First-principles data

TASK on r2SCAN geometries gives InGaZnO4 (R3m) with Zr on 6.25% of the Ga sites (7.7×10²⁰ cm⁻³) (crystal with Ga and Zn in separate layers, periodic array of neutral dopants, at the undoped r2SCAN lattice, no spin-orbit coupling) (remark: not checked against measurements) an avg. energy of the Zr d level in the CB (vs. VBM) of 5.48 eV, an E_min − E_VBM for the Zr d level in the conduction band of 5.18 eV, an upper edge of the zirconium d resonance in the conduction band with respect to the valence-band maximum of 5.78 eV, a Zr d-level filling in the conduction band of 0.0 % and a weight on the Zr site of the Zr d level in the CB of 58 %. HSE06 on r2SCAN geometries gives β-Ga2O3 (space group C2/m) doped with 3.2×10²¹ cm⁻³ Zr (8.33% substitution on the Ga sublattice) (neutral dopant in a periodic supercell, site coordinated by 6 O, undoped r2SCAN lattice parameters, without SOC) (remark: not checked against measurements) an avg. energy of the Zr d level in the CB (vs. VBM) of 6.71 eV, an E_min − E_VBM for the Zr d level in the conduction band of 6.38 eV, an upper edge of the zirconium d resonance in the conduction band with respect to the valence-band maximum of 7.00 eV, a Zr d-level filling in the conduction band of 0.0 % and a weight on the Zr site of the Zr d level in the CB of 67 %.